When dissociation of adsorbed cyclo[CH$_{2}$CH$_{2}$CH$_{2}$CH$_{2}$CH$_{2}$CH$_{2}$] into cyclo[CH$_{2}$CH$_{2}$CH$_{2}$CH$_{2}$CH$_{2}$CH]* and H* on Ru(10-11) is calculated with harmonic transition-state theory on r²SCAN+rVV10//rev-vdW-DF2 (remark: the same calculation in rev-vdW-DF2 missed its lab check on barriers), the log10 of the forward rate constant in s⁻¹ (200 °C) is 7.9, the log10 of the forward rate constant in s⁻¹ (300 °C) is 8.7, the log10 of the forward rate constant in s⁻¹ (400 °C) is 9.3, the log10 of the backward rate constant in s⁻¹ (300 °C, per site at unit coverages) is 3.7 and the log10 of the reaction probability per collision from the gas (300 °C) is 0.0.
We ran harmonic transition-state theory on optB88-vdW//rev-vdW-DF2 on the dissociation of adsorbed MoO$_{2}$Cl$_{2}$ into adsorbed MoOCl$_{2}$ and O on O-precovered Mo(110) (6.2 O atoms per nm²) (surface cell area 1.12 nm²) (remark: the same calculation in rev-vdW-DF2 missed its lab check on clean surfaces' barriers; the layer rearranges into a higher form than its reference, and a lower one may exist; an adsorbed state may be short-lived; it may split as it lands) and found that its log10 of the forward rate constant in s⁻¹ (200 °C) is 6.0, its log10 of the forward rate constant in s⁻¹ (300 °C) is 7.3 and its log10 of the forward rate constant in s⁻¹ (400 °C) is 8.2.